We ran r2SCANh on BeAgLiSiS4 [Pc] and found that its net magnetization is 0.00 μB per atom. When Ga2GeTe3 [R3m] is calculated with optB86b-vdW, the net magnetization is 0.00 μB per atom. When Zn5CN2 [R-3m] is calculated with r2SCAN+rVV10, the net magnetization is 0.00 μB per atom. We ran r2SCAN+rVV10 on SiTeO5 [Fddd] and found that its net magnetization is 0.00 μB per atom. When NiHgSe2 [C2/m] is calculated with r2SCAN+rVV10, the net magnetization is 0.00 μB per atom. When FeH [Fm-3m] is calculated with r2SCAN meta-GGA, the net magnetization is 1.27 μB per atom. In experiments on FeH (ε' (double hcp), P63/mmc), the saturation moment per atom is 1.1 μB (0 K, approximate, x about 1). When WHfBaO6 [P212121] is calculated with r2SCAN meta-GGA, the net magnetization is 0.00 μB per atom. When Ga2GeSb [Amm2] is calculated with r2SCAN+rVV10, the net magnetization is 0.00 μB per atom. When IrCoTi4 [Cmmm] is calculated with r2SCAN meta-GGA (remark: the magnetic order is undecided), the net magnetization is 0.00 μB per atom. We ran r2SCAN+rVV10 on AlHf6P2 [I4/mcm] and found that its net magnetization is 0.00 μB per atom. When Zn3Ti2Si [P2/m] is calculated with r2SCAN meta-GGA, the net magnetization is 0.00 μB per atom. We ran r2SCAN+rVV10 on In2SnO2 [Pbcm] and found that its net magnetization is 0.00 μB per atom. When Pt5Ir2Mn4Li [P4/mmm] is calculated with r2SCAN meta-GGA, the net magnetization is 0.00 μB per atom. We ran r2SCAN meta-GGA on Pd6LaSi3 [P63/m] and found that its net magnetization is 0.00 μB per atom. We ran r2SCAN meta-GGA on Y5C3P [Cmcm] and found that its net magnetization is 0.00 μB per atom. We ran r2SCAN meta-GGA on D03 GaFe3 and found that its net magnetization is 1.92 μB per atom. We ran r2SCAN+rVV10 on RuHgCu2Se4 [P21/c] and found that its net magnetization is 0.00 μB per atom. When Sc8O7 [P2/c] is calculated with r2SCAN meta-GGA, the net magnetization is 0.00 μB per atom. We ran r2SCAN meta-GGA on LaSc3Si3 [P63/mmc] and found that its net magnetization is 0.00 μB per atom. When calcium metagermanate [C2/c] is calculated with r2SCAN meta-GGA, the net magnetization is 0.00 μB per atom. When B17C5 [C2] is calculated with r2SCAN meta-GGA, the net magnetization is 0.00 μB per atom. When Li4MnSi2O7 [Cc] is calculated with HSE06 hybrid DFT, the net magnetization is 0.36 μB per atom. We ran r2SCAN meta-GGA on YZr2Se [P4/nmm] and found that its net magnetization is 0.00 μB per atom. We ran r2SCAN+U on TiTbLa2O6 [Ibca] (remark: 4f moments left out; the magnetic order is undecided) and found that its net magnetization is 0.00 μB per atom. We ran r2SCAN meta-GGA on AlTiTaO6 [P42nm] and found that its net magnetization is 0.00 μB per atom. We ran r2SCAN meta-GGA on NaIF6 [Fm-3m] and found that its net magnetization is 0.00 μB per atom. We ran r2SCAN meta-GGA on ZnHfN2 [Pna21] and found that its net magnetization is 0.00 μB per atom. We ran r2SCAN meta-GGA on Fe3Ta [I-42d] and found that its net magnetization is 1.66 μB per atom. When K2NiF4-type RuBa2O4 is calculated with r2SCAN meta-GGA (remark: the magnetic order is undecided), the net magnetization is 0.29 μB per atom. When Co13K11O24 [P1] is calculated with r2SCAN+U, the net magnetization is 0.04 μB per atom. When KMnAs [P4/nmm] is calculated with r2SCAN+rVV10, the net magnetization is 0.00 μB per atom. When NiMg2O3 [P-3m1] is calculated with r2SCAN+U (remark: the magnetic order is undecided), the net magnetization is 0.33 μB per atom.